{"compound": "MnAlSi", "space_group": "No. 62", "method": "PBEsol+SOC", "computed bandgap energy [eV]": 0.40}
{"compound": "TiPo(11-20) surface", "space_group": "No. 194", "system": "3.7 Å slab", "method": "r2SCAN+D3(BJ)+SOC", "mean density of states in a window of roughly ±0.4 eV centred on EF [states/eV per atom]": 1.930}
{"compound": "Sc3Ru2Al(101) surface", "space_group": "No. 123", "system": "6.1 Å slab", "method": "HISS", "remark": "doubtful", "mean density of states in a window of roughly ±0.2 eV centred on EF [states/eV per atom]": 0.498}
{"compound": "Zr2CoGa", "space_group": "No. 11", "method": "GGA-PBEsol", "average volume per atom [Å^3/atom]": 17.5}
{"compound": "HfPt3Pd4(010) surface", "space_group": "No. 71", "system": "4.0 Å slab", "method": "r2SCAN+SOC", "work function [eV]": 4.90}
{"compound": "Pt7Sn", "space_group": "No. 225", "system": "Sb replacing Sn, 1/4 substitution", "method": "GGA-PBEsol", "mean density of states in a window of roughly ±0.4 eV centred on EF [states/eV per atom]": 0.966}
{"compound": "ordered Hf0.25Zr0.75S2", "space_group": "No. 166", "system": "2D slab, 3 ML", "method": "rev-vdW-DF2", "computed bandgap energy [eV]": 0.91}
{"compound": "ZrAuGa2", "space_group": "No. 123", "system": "Al replacing Ga, 1/16 substitution", "method": "r2SCAN+SOC", "mean density of states in a window of roughly ±0.4 eV centred on EF [states/eV per atom]": 0.365}
{"compound": "Ruddlesden-Popper Ba2ZrO4", "space_group": "I4/mmm", "system": "Pb substituting for Zr, 1 in 5", "method": "TM", "remark": "doubtful: it includes the strain energy of another functional's geometry", "ΔE_sub [eV]": 7.56}
{"compound": "roterbärite (CuPdBiSe3)", "system": "(010) facet, 4.0 Å slab", "method": "optB88-vdW", "remark": "doubtful: it includes the strain energy of another functional's geometry", "surface energy σ [J m⁻²]": 0.59}
{"compound": "CaPtAl4(110) surface", "space_group": "No. 63", "system": "12.1 Å slab", "method": "MS0", "remark": "doubtful: the cells may differ in a second way, such as a distortion that only some of them made, so their differences needn't come from the stated change", "work function [eV]": 3.57}
{"compound": "Ni2InGa2(10-10) surface", "space_group": "No. 164", "system": "11.0 Å slab", "method": "WC", "remark": "doubtful: it includes the strain energy of another functional's geometry", "surface energy σ [J m⁻²]": 1.58}
{"compound": "LaRhNiSnAs", "space_group": "P4/nmm", "system": "(100) surface, 4.3 Å film", "method": "PET-OMat-S (machine-learned potential)", "surface energy σ [J m⁻²]": 0.83}
{"compound": "LuLaO2", "space_group": "R-3m", "system": "(11-20) surface, 6.7 Å film", "method": "HSE", "work function [eV]": 2.80}
{"compound": "Fr2NaAlCl6", "space_group": "Fm-3m", "method": "r²SCAN", "ΔEf [eV per atom]": -2.09}
{"compound": "Cu2SbTe3", "space_group": "No. 9", "method": "GGA-PBEsol", "bulk modulus B [GPa]": 39}